Compound & Case & Theory & Average distance between the defect Si atom and 4 neighboring N atoms [Å] & Total spin magnetic moment [μ_B] \\
\hline
wurtzite aluminium nitride & (Si_Al + Zn_Al) complex, q = 0, point group C1 & r²SCAN & 1.773 & 0 \\